First-principles data

According to rev-vdW-DF2, CoV (space group Pm-3m) has a mean atomic volume of 11.9 A^3/atom.
According to EAM (force field), AgTi<sub>4</sub> (space group I4/mmm) has a lowest ω<sub>opt</sub>(Γ) (< 0 if imaginary) of 82.58 cm-1.
According to HSE12s, GaRh<sub>2</sub>Zn (space group P4/mmm) has a calculated bandgap of 0.00 eV.
According to HSE06, chalcopyrite cadmium silicon phosphide (+2.4% uniaxial strain along [110]) has a calculated bandgap of 1.85 eV. Experiment gives unstrained CdSiP2 (chalcopyrite, I-42d) a band gap of 2.3 eV.
According to r2SCAN+rVV10, LuIr2B2N (space group I4/mmm) has a calculated bandgap of 0.00 eV.
At the HSE06 level, O<sub>4</sub>PtSn (space group P2/m) shows a calculated min. direct gap of 1.977 eV.
According to r2SCAN, LuMnNO (space group P4/mmm) (remark: not the ground state) has an average DOS within approximately ±0.2 eV of the Fermi level of 0.106 states/eV per atom, a spin polarization near the Fermi level of 30.80 % and a largest local magnetic moment (spin contribution) of 4.309 μ_B.
According to HISS+SOC, AgAuCu<sub>2</sub>Sn<sub>2</sub> (space group I4mm) (+3.6% shear strain between [110] and [001]) has an average DOS within approximately ±0.2 eV of the Fermi level of 0.262 states/eV per atom.